We ran r2SCAN+rVV10 on MnTa₂Se₆ in C2/m and found that its shortest Mn–Se bond length is 2.50 Å and its shortest Ta–Se bond length is 2.58 Å.
We ran r²SCAN on Zr3NbAl8 in R3m and found that its smallest aluminum–aluminum separation d_min is 2.62 Å, its shortest Zr–Al bond length is 3.04 Å and its shortest Nb–Al bond length is 3.07 Å.
When Rb2CuMnBr6 in I4/mmm is calculated with r2SCAN+U+rVV10, the shortest Cu–Br bond length is 2.47 Å, the shortest Mn–Br bond length is 2.54 Å and the shortest Rb–Br bond length is 3.65 Å.
When C9H5F3Hg in P212121 is calculated with r2SCAN+rVV10, the shortest C–H bond length is 1.08 Å, the smallest carbon–carbon separation d_min is 1.21 Å, the shortest C–F bond length is 1.35 Å and the shortest Hg–C bond length is 2.05 Å.
We ran r²SCAN on CaScMg₆ in P6̄m2 and found that its smallest magnesium–magnesium separation d_min is 3.17 Å, its shortest Sc–Mg bond length is 3.22 Å and its shortest Ca–Mg bond length is 3.27 Å.
We ran r2SCAN+rVV10 on Y₃BiAs in Pnma and found that its shortest Y–As bond length is 2.75 Å and its shortest Y–Bi bond length is 3.19 Å.
We ran r²SCAN on Ta₄Nb₇ in P1̄ and found that its smallest niobium–niobium separation d_min is 2.83 Å and its shortest Ta–Nb bond length is 2.84 Å.
When Mg5PdAu2 in Pbam is calculated with r²SCAN, the shortest Mg–Pd bond length is 2.68 Å and the shortest Mg–Au bond length is 2.81 Å.